Simulation summary

## amorphous Ga-Zn-O with Ga:Zn = 1:1, Ga atom (bonded to 4 O; 3.80 Å from the defect) at interstitial H (charge +1; as a hydroxyl; nearest metals Zn at 2.3 Å, Zn at 2.4 Å, Zn at 2.4 Å, Zn at 2.6 Å and Ga at 3.6 Å)
LAK on r²SCAN geometries results
remark: such values missed their lab check; a learned potential made the glass; the sign means little, as η is near 1
gallium-71 quadrupolar coupling C_Q: 12.9 MHz

## a-InGaZnO (In:Ga:Zn = 1:1:2), Ga atom (bonded to 4 O; 2.71 Å from the defect) at an O vacancy holding two H (charge +2; as one H on metal and a hydroxyl; the missing O was bonded to 2 In and 2 Zn; nearest metals Zn at 1.9 Å, In at 2.2 Å, In at 2.5 Å, Zn at 2.6 Å and Ga at 3.3 Å)
LAK on r²SCAN geometries results
remark: such values missed their lab check; a learned potential made the glass; the sign means little, as η is near 1
gallium-71 quadrupolar coupling C_Q: 14.5 MHz

## amorphous In-Ga-O with In:Ga = 1:2, Ga atom (bonded to 5 O; 2.83 Å from the defect) at an O vacancy (charge 0; the missing O was bonded to 1 In and 2 Ga; nearest metals Ga at 1.2 Å, In at 2.2 Å, Ga at 2.6 Å, Ga at 2.8 Å and Ga at 3.5 Å)
HSE06 on r²SCAN geometries results
remark: such values missed their lab check; a learned potential made the glass; the sign means little, as η is near 1
gallium-71 quadrupolar coupling C_Q: -12.7 MHz

## a-InGaZnO (In:Ga:Zn = 1:4:1), Ga atom (bonded to 5 O; 3.28 Å from the defect) at interstitial H (charge -1; as H on metal; nearest metals Ga at 1.7 Å, Zn at 1.9 Å, Ga at 2.5 Å, Ga at 2.6 Å and Ga at 3.2 Å)
HSE06 on r²SCAN geometries results
remark: such values missed their lab check; a learned potential made the glass; usually not the lowest form at this charge
gallium-71 quadrupolar coupling C_Q: -16.5 MHz

## amorphous In-Ga-O with In:Ga = 1:5, Ga atom (bonded to 4 O at 1.80 to 1.90 Å), quenched structure 8, no defects
LAK on r²SCAN geometries results
remark: such values missed their lab check; a learned potential made the glass
gallium-71 quadrupolar coupling C_Q: 18.8 MHz

## amorphous In-Ga-O with In:Ga = 1:1, Ga atom (neighbours O at 1.84, 1.89, 1.91 and 2.24 Å; H at 1.66 Å; nearest metal Ga at 2.98 Å; 1.66 Å from the defect) at an O vacancy holding one H (charge +1; as H on metal; the missing O was bonded to 2 In and 1 Ga; nearest metals Ga at 1.7 Å, In at 2.2 Å, In at 2.3 Å, In at 3.6 Å and In at 3.7 Å)
HSE06 on r²SCAN geometries results
remark: such values missed their lab check; a learned potential made the glass
gallium-71 quadrupolar coupling C_Q: -16.6 MHz
η (EFG): 0.76

## amorphous In-Ga-Zn oxide (In:Ga:Zn = 2:1:3), Ga atom (bonded to 4 O; to 5 O without the defect; 2.72 Å from the defect) at an O vacancy holding one H (charge +1; as H on metal; the missing O was bonded to 2 In and 1 Ga; nearest metals In at 2.1 Å, In at 2.3 Å, Ga at 2.7 Å, Zn at 3.0 Å and Ga at 3.2 Å)
r²SCAN results
remark: such values missed their lab check; a learned potential made the glass; includes a lasting rearrangement of the glass
gallium-71 quadrupolar coupling C_Q: 38.9 MHz
η (EFG): 0.17

## a-InGaZnO (In:Ga:Zn = 3:2:1), Ga atom (bonded to 4 O; 3.07 Å from the defect) at an O vacancy holding one H (charge +1; as H on metal; the missing O was bonded to 2 In and 1 Ga; nearest metals In at 1.9 Å, In at 2.1 Å, Ga at 2.7 Å, Ga at 3.1 Å and Ga at 3.4 Å)
r²SCAN results
remark: such values missed their lab check; a learned potential made the glass
gallium-71 quadrupolar coupling C_Q: -21.5 MHz
η (EFG): 0.24